First-principles data

1. the reaction CH2C* → CH2* + C* on Cu(111): harmonic transition-state theory on optB88-vdW//rev-vdW-DF2 (remark: the same calculation in rev-vdW-DF2 missed its lab check on barriers) lg(k_fwd/s⁻¹) at 200 °C -15.3, lg(k_fwd/s⁻¹) at 300 °C -10.4, lg(k_fwd/s⁻¹) at 400 °C -7.1, log10 of the site-normalized backward rate constant in s⁻¹ at unit coverages, 300 °C 10.6